Relaxed structures from a DFT study of an O vacancy near the interface of SiO2 on the polar faces of 4H-SiC (model 3)

They can include metastable forms and reference structures, such as a clean host or a free molecule. Learned potentials proposed many of the starting structures, and made any amorphous part.

A reaction's end (C91H10O61Si119), relaxed in HSE06:
281
Lattice="11.0972 0 0 -0.4268 11.089 0 -0.2774 0.1456 26.3739" pbc="T T T"
C 4.125 4.501 0.602
C 3.279 7.492 0.581
C 0.044 0.064 0.747
C 8.038 0.797 0.67
C 5.035 1.535 0.701
C 1.963 2.191 0.747
C 10.136 3.022 0.73
C 7.141 3.774 0.671
C 1.159 5.229 0.745
C 5.512 9.653 0.676
C 9.302 5.978 0.789
C 6.317 6.719 0.759
C 0.34 8.183 0.791
C 8.518 8.987 0.813
C 2.418 10.421 0.829
Si 3.72 2.759 1.237
Si 9.778 1.274 1.275
Si 6.744 2.037 1.307
Si 0.733 3.506 1.339
Si 8.855 4.253 1.318
Si 5.853 4.99 1.298
Si 2.872 5.748 1.262
Si 8.035 7.214 1.348
Si 5.016 7.949 1.298
Si 4.193 10.894 1.281
Si -0.099 6.466 1.366
Si 2.037 8.668 1.369
Si 10.236 9.456 1.406
Si 7.181 10.191 1.364
Si 1.632 0.553 1.62
C 9.739 1.286 3.196
C 6.737 2.032 3.195
C 3.731 2.771 3.163
C 0.756 3.509 3.228
C 8.863 4.247 3.211
C 5.867 4.989 3.188
C 2.894 5.741 3.172
C -0.089 6.47 3.248
C 8.025 7.226 3.229
C 5.018 7.952 3.193
C 7.175 10.173 3.235
C 4.178 10.898 3.194
C 2.05 8.677 3.255
C 10.186 9.437 3.281
C 1.624 0.554 3.409
Si 6.311 0.308 3.842
Si 8.449 2.52 3.831
Si 5.447 3.265 3.814
Si 2.469 4.012 3.823
Si 7.585 5.485 3.831
Si 4.594 6.226 3.824
Si 6.732 8.443 3.843
Si 3.354 1.058 3.882
Si 0.321 1.803 3.903
Si 10.575 4.747 3.855
Si 1.621 6.955 3.864
Si 9.736 7.708 3.874
Si 3.753 9.18 3.855
Si 0.778 9.896 3.94
Si 8.889 10.664 3.868
C 6.314 0.306 5.734
C 8.45 2.523 5.728
C 5.456 3.267 5.713
C 2.476 4.012 5.725
C 10.586 4.751 5.747
C 7.591 5.487 5.725
C 4.601 6.229 5.719
C 6.734 8.442 5.735
C 3.753 9.186 5.748
C 3.342 1.057 5.767
C 0.334 1.799 5.781
C 1.626 6.964 5.754
C 9.733 7.709 5.762
C 0.775 9.913 5.812
C 8.881 10.66 5.758
Si 6.738 2.033 6.344
Si 8.878 4.255 6.348
Si 5.879 4.996 6.339
Si 1.625 0.565 6.4
Si 9.726 1.297 6.378
Si 3.756 2.785 6.362
Si 0.772 3.526 6.378
Si 2.902 5.733 6.365
Si -0.081 6.478 6.377
Si 8.021 7.213 6.356
Si 5.028 7.949 6.362
Si 2.056 8.682 6.401
Si 10.157 9.43 6.405
Si 7.17 10.163 6.365
Si 4.185 10.906 6.377
C 6.74 2.029 8.227
C 3.751 2.784 8.243
C 8.888 4.26 8.227
C 5.878 4.998 8.223
C 8.029 7.218 8.236
C 5.027 7.949 8.249
C 1.621 0.568 8.294
C 9.734 1.294 8.252
C 0.778 3.526 8.265
C 2.901 5.738 8.252
C -0.073 6.491 8.264
C 2.054 8.69 8.287
C 10.161 9.438 8.294
C 7.174 10.158 8.253
C 4.179 10.905 8.259
Si 7.172 3.766 8.822
Si -0.092 0.077 8.93
Si 8.032 0.798 8.865
Si 5.022 1.549 8.865
Si 2.058 2.297 8.914
Si 10.163 3.015 8.867
Si 4.169 4.502 8.876
Si 1.199 5.254 8.897
Si 9.315 5.994 8.862
Si 6.325 6.726 8.853
Si 3.325 7.452 8.909
Si 0.347 8.215 8.928
Si 8.459 8.93 8.909
Si 5.463 9.673 8.877
Si 2.474 10.417 8.914
C 8.037 0.791 10.745
C 5.015 1.548 10.748
C 10.166 3.009 10.746
C 7.176 3.769 10.681
C 9.334 6.001 10.741
C 6.335 6.731 10.727
C -0.097 0.089 10.844
C 2.063 2.306 10.821
C 4.161 4.503 10.767
C 1.195 5.261 10.789
C 3.319 7.448 10.815
C 0.355 8.235 10.839
C 8.471 8.921 10.817
C 5.464 9.668 10.761
C 2.472 10.423 10.81
Si 6.743 2.038 11.274
Si 8.894 4.264 11.285
Si 5.89 5.001 11.284
Si 1.622 0.583 11.444
Si 0.754 3.536 11.396
Si -0.068 6.504 11.422
Si 8.04 7.174 11.415
Si 5.043 7.935 11.374
Si 7.178 10.157 11.378
Si 4.191 10.907 11.386
Si 9.703 1.322 11.46
Si 3.781 2.792 11.46
Si 2.889 5.719 11.457
Si 2.07 8.707 11.477
Si 10.163 9.457 11.494
C 6.74 2.018 13.083
C 8.919 4.277 13.101
C 5.873 5.008 13.097
C 5.051 7.901 13.245
C 1.633 0.607 13.326
C 0.724 3.564 13.263
C -0.046 6.529 13.317
C 8.045 7.127 13.338
C 7.169 10.134 13.252
C 4.216 10.899 13.271
C 9.655 1.345 13.436
C 3.818 2.796 13.439
C 2.886 5.699 13.415
C 2.104 8.724 13.414
C 10.168 9.484 13.441
Si 6.351 0.353 13.762
Si 10.526 4.818 13.823
Si 4.654 6.16 13.84
Si 6.764 8.373 13.821
Si 3.384 1.034 13.918
Si 8.299 2.69 13.856
Si 5.67 3.326 13.868
Si 7.554 5.29 13.851
Si 3.877 9.174 13.949
Si 0.306 1.854 13.956
Si 2.408 3.941 14.007
Si 1.649 6.997 14.015
Si 9.734 7.708 13.977
Si 0.821 9.99 14.018
Si 8.803 10.682 14.002
C 7.181 3.768 15.082
O 6.486 0.574 15.377
O 10.199 5.014 15.43
O 4.885 5.952 15.449
O 6.731 8.27 15.444
O 3.413 0.819 15.54
H 9.729 7.693 15.456
O 2.034 3.623 15.617
O 4.243 9.135 15.582
O 8.489 10.68 15.639
O 1.671 7.105 15.667
O 1.001 10.171 15.661
Si 0.859 2.536 16.141
H 7.179 3.77 16.166
Si 7.133 11.106 16.447
Si 2.331 0.135 16.531
Si 5.573 8.745 16.468
Si 10.492 4.812 17.001
Si 4.741 6.051 17.044
O 1.424 1.355 17.09
O -0.269 3.233 17.101
Si 1.827 6.634 17.21
O 6.31 9.954 17.257
O 7.935 1.197 17.463
O 0.694 5.57 17.534
O 3.214 5.882 17.456
O 5.256 7.529 17.481
O 5.518 4.855 17.78
O 2.63 10.58 17.803
O 9.354 5.452 17.964
O 1.74 7.759 18.37
Si 7.611 1.67 18.951
O 7.019 3.169 18.992
Si 5.7 4.08 19.184
H 8.175 9.579 19.32
Si 9.603 6.191 19.409
O 10.488 7.562 19.426
Si 2.535 10.511 19.412
H 8.832 9.904 19.451
O 4.445 3.139 19.592
O 6.541 0.675 19.662
Si 0.885 8.149 19.698
O 8.994 1.642 19.792
O 1.135 9.761 19.812
O 8.137 6.6 19.932
O 3.808 9.601 19.87
O 3.016 0.914 20.064
O 10.361 5.085 20.334
O 5.936 5.188 20.336
O 5.863 7.843 20.474
Si 3.824 2.157 20.736
Si 6.751 6.52 20.749
Si 4.761 8.917 20.989
O 1.352 7.575 21.151
Si 6.272 0.583 21.266
Si 9.039 1.674 21.399
O 5.011 1.515 21.631
O 2.922 3.039 21.738
O 5.57 10.139 21.696
Si 10.346 4.461 21.822
O 9.416 3.151 21.889
O 10.109 0.629 21.997
O 7.586 1.212 21.969
O 3.799 8.126 22.006
O 2.805 5.686 22.091
O 7.122 6.374 22.322
Si 2.469 7.261 22.282
O 0.7 4.139 22.423
Si 2.301 4.242 22.613
O 9.646 5.551 22.764
O 8.775 9.62 23.273
Si 8.251 5.989 23.401
Si 9.508 11.052 23.45
O 2.034 7.596 23.844
O -0.119 11.055 24.117
O 2.714 4.179 24.195
O 8.654 7.264 24.285
Si 8.073 8.733 24.427
O 9.021 0.816 24.462
O 7.753 4.911 24.468
O 6.468 8.636 24.529
O 5.277 4.12 24.614
O 7.152 2.433 24.666
O 3.977 9.104 24.681
O 5.954 11.112 24.675
O 4.078 6.397 24.756
Si 3.179 7.728 25.042
Si 3.916 4.815 25.104
Si 7.592 0.995 25.192
Si 6.76 3.88 25.191
Si 5.392 9.679 25.196
Si 0.83 0.409 25.569
O 1.372 1.979 25.721
O 8.563 9.406 25.802
O 1.752 10.568 25.796
H 4.764 1.664 25.977
H 9.895 3.191 26.006
H 0.827 5.367 26.021
H 6.06 6.866 26.039
H 9.054 6.143 26.073
H 0.061 8.341 26.068

A reaction's end (C91H10O61Si119), relaxed in HSE06:
281
Lattice="11.0972 0 0 -0.4268 11.089 0 -0.2774 0.1456 26.3739" pbc="T T T"
C 4.125 4.501 0.611
C 3.286 7.488 0.588
C 0.048 0.058 0.744
C 8.042 0.795 0.67
C 5.037 1.529 0.702
C 1.967 2.186 0.747
C 10.138 3.016 0.728
C 7.136 3.767 0.679
C 1.164 5.223 0.746
C 5.519 9.651 0.68
C 9.305 5.97 0.786
C 6.322 6.713 0.761
C 0.344 8.174 0.789
C 8.524 8.985 0.81
C 2.42 10.414 0.826
Si 3.722 2.754 1.238
Si 9.782 1.267 1.274
Si 6.745 2.03 1.311
Si 0.736 3.5 1.337
Si 8.855 4.245 1.316
Si 5.854 4.986 1.306
Si 2.873 5.744 1.269
Si 8.04 7.208 1.343
Si 5.023 7.944 1.3
Si 4.195 10.887 1.281
Si -0.096 6.457 1.365
Si 2.039 8.661 1.369
Si 10.241 9.449 1.404
Si 7.187 10.187 1.364
Si 1.635 0.546 1.617
C 9.742 1.274 3.195
C 6.74 2.02 3.196
C 3.734 2.76 3.162
C 0.759 3.497 3.227
C 8.865 4.235 3.209
C 5.87 4.979 3.193
C 2.897 5.729 3.176
C -0.086 6.457 3.246
C 8.029 7.215 3.226
C 5.022 7.94 3.195
C 7.18 10.161 3.234
C 4.181 10.886 3.193
C 2.053 8.664 3.254
C 10.19 9.424 3.279
C 1.627 0.541 3.406
Si 6.315 0.295 3.84
Si 8.452 2.507 3.83
Si 5.449 3.253 3.815
Si 2.471 3.999 3.823
Si 7.589 5.473 3.831
Si 4.596 6.214 3.828
Si 6.737 8.43 3.842
Si 3.358 1.046 3.879
Si 0.324 1.791 3.9
Si 10.576 4.733 3.853
Si 1.622 6.941 3.864
Si 9.739 7.693 3.873
Si 3.756 9.166 3.854
Si 0.781 9.883 3.937
Si 8.893 10.65 3.866
C 6.32 0.288 5.73
C 8.453 2.506 5.727
C 5.459 3.249 5.712
C 2.478 3.993 5.724
C 10.587 4.733 5.745
C 7.594 5.469 5.726
C 4.602 6.21 5.723
C 6.739 8.421 5.734
C 3.757 9.166 5.746
C 3.347 1.038 5.761
C 0.336 1.781 5.777
C 1.627 6.942 5.753
C 9.736 7.687 5.761
C 0.778 9.893 5.807
C 8.886 10.641 5.756
Si 6.742 2.015 6.342
Si 8.88 4.236 6.349
Si 5.883 4.976 6.341
Si 1.628 0.546 6.391
Si 9.729 1.278 6.373
Si 3.759 2.766 6.358
Si 0.773 3.507 6.375
Si 2.903 5.712 6.366
Si -0.079 6.456 6.379
Si 8.025 7.192 6.359
Si 5.032 7.929 6.362
Si 2.058 8.659 6.394
Si 10.161 9.407 6.401
Si 7.174 10.142 6.362
Si 4.193 10.887 6.368
C 9.735 1.27 8.246
C 6.742 2.008 8.225
C 3.754 2.762 8.237
C 8.891 4.237 8.231
C 5.883 4.974 8.226
C 8.034 7.191 8.242
C 5.031 7.922 8.248
C 7.178 10.13 8.248
C 4.19 10.882 8.244
C 1.626 0.543 8.281
C 0.778 3.502 8.262
C 2.9 5.71 8.255
C -0.071 6.462 8.269
C 2.055 8.658 8.277
C 10.164 9.406 8.288
Si 7.176 3.743 8.828
Si 8.031 0.77 8.856
Si 5.024 1.526 8.859
Si 2.061 2.275 8.901
Si 10.165 2.99 8.866
Si 4.173 4.477 8.876
Si 1.198 5.224 8.906
Si 9.32 5.968 8.874
Si 6.328 6.701 8.857
Si 3.328 7.424 8.905
Si 0.35 8.182 8.93
Si 8.463 8.903 8.908
Si 5.467 9.646 8.873
Si 2.487 10.385 8.881
Si -0.517 11.134 8.91
C 8.029 0.755 10.731
C 5.016 1.524 10.742
C 10.165 2.977 10.746
C 7.183 3.744 10.691
C 6.338 6.702 10.733
C 2.065 2.278 10.804
C 4.165 4.476 10.766
C 1.192 5.22 10.808
C 9.341 5.97 10.76
C 3.32 7.414 10.81
C 0.358 8.194 10.846
C 8.475 8.889 10.818
C 5.466 9.636 10.758
C 2.495 10.38 10.755
C -0.521 11.139 10.813
Si 6.745 2.009 11.272
Si 8.902 4.234 11.305
Si 5.892 4.974 11.294
Si 1.649 0.526 11.36
Si 9.695 1.279 11.425
Si 0.751 3.493 11.409
Si 8.043 7.145 11.425
Si 5.042 7.903 11.375
Si 7.177 10.122 11.376
Si 4.194 10.88 11.371
Si 3.779 2.768 11.453
Si 2.89 5.686 11.458
Si -0.063 6.464 11.46
Si 2.077 8.685 11.453
Si 10.169 9.424 11.488
C 6.744 1.987 13.082
C 8.929 4.247 13.127
C 5.872 4.98 13.111
C 1.68 0.526 13.194
C 5.044 7.868 13.249
C 0.711 3.484 13.307
C 8.048 7.095 13.35
C 7.162 10.094 13.253
C 4.215 10.88 13.26
C 9.649 1.291 13.375
C 3.81 2.776 13.432
C 2.877 5.661 13.407
C -0.031 6.479 13.387
C 2.113 8.717 13.372
C 10.174 9.45 13.438
Si 6.348 0.322 13.757
Si 0.34 1.701 13.771
Si 4.637 6.125 13.848
Si 6.756 8.333 13.831
Si 3.372 1.015 13.884
Si 8.309 2.649 13.854
Si 5.668 3.291 13.871
Si 10.521 4.757 13.912
Si 7.553 5.255 13.866
Si 3.876 9.16 13.936
Si 2.392 3.903 14.024
Si 1.697 7.008 14.007
Si 9.736 7.679 13.995
Si 0.834 9.973 13.995
Si 8.801 10.644 13.985
C 7.176 3.724 15.088
H 0.549 1.327 15.156
O 6.467 0.538 15.372
O 3.33 0.9 15.515
O 10.159 4.912 15.539
O 4.805 5.914 15.463
H 9.707 7.687 15.475
O 6.708 8.215 15.456
O 1.976 3.642 15.633
O 1.952 7.306 15.615
O 4.253 9.171 15.563
O 0.987 10.233 15.643
O 8.482 10.669 15.622
H 10.604 2.67 15.859
H 7.176 3.723 16.173
Si 7.125 11.081 16.436
Si 2.25 0.252 16.528
Si 0.806 2.854 16.521
Si 5.551 8.731 16.464
Si 10.512 5.122 17.111
Si 4.625 6.046 17.053
O 1.363 1.473 17.158
Si 1.866 6.918 17.188
O 0.404 6.342 17.281
O 6.321 9.922 17.255
O 7.915 1.184 17.443
O 3.08 5.898 17.479
O 5.146 7.532 17.469
O 0.245 3.847 17.687
O 5.431 4.871 17.783
O 2.575 10.705 17.798
O 9.303 5.619 18.069
O 1.883 7.945 18.447
Si 7.597 1.687 18.923
O 7.034 3.201 18.932
Si 5.737 4.135 19.18
O 10.525 7.753 19.448
Si 2.546 10.633 19.412
Si 9.615 6.398 19.48
O 6.511 0.734 19.663
O 8.991 1.612 19.743
O 4.49 3.228 19.66
Si 0.932 8.295 19.733
O 3.824 9.725 19.867
O 1.156 9.903 19.873
O 8.179 6.84 20.042
O 3.038 1.031 20.063
O 6.057 5.261 20.288
O 10.396 5.295 20.387
O 5.822 7.906 20.475
Si 3.848 2.241 20.778
Si 6.762 6.628 20.772
Si 4.751 9.008 20.99
O 1.361 7.672 21.176
Si 6.279 0.65 21.275
Si 9.068 1.7 21.349
O 5.022 1.575 21.673
O 5.59 10.205 21.707
O 2.931 3.112 21.773
O 9.48 3.188 21.753
Si 10.352 4.536 21.808
O 7.608 1.286 21.945
O 10.115 0.657 21.986
O 3.787 8.23 22.014
O 2.824 5.76 22.091
Si 2.479 7.333 22.294
O 0.702 4.232 22.424
O 7.076 6.441 22.354
Si 2.299 4.323 22.623
O 9.576 5.512 22.807
O 8.781 9.641 23.264
Si 8.202 6.019 23.424
Si 9.513 11.074 23.437
O 2.048 7.62 23.865
O -0.115 11.069 24.107
O 2.682 4.246 24.21
O 8.666 7.287 24.29
Si 8.085 8.756 24.424
O 9.027 0.827 24.457
O 7.665 4.975 24.501
O 6.479 8.658 24.527
O 5.238 4.071 24.629
O 7.183 2.456 24.665
O 3.987 9.113 24.695
O 5.955 11.133 24.681
O 4.105 6.407 24.769
Si 3.909 4.827 25.118
Si 3.197 7.735 25.056
Si 7.601 1.009 25.193
Si 6.732 3.88 25.203
Si 5.402 9.694 25.201
Si 0.834 0.408 25.564
O 1.379 1.976 25.72
O 8.572 9.422 25.803
O 1.752 10.561 25.793
H 4.766 1.658 25.978
H 9.897 3.182 26.005
H 0.836 5.36 26.022
H 6.063 6.858 26.041
H 9.059 6.135 26.071
H 0.066 8.331 26.067
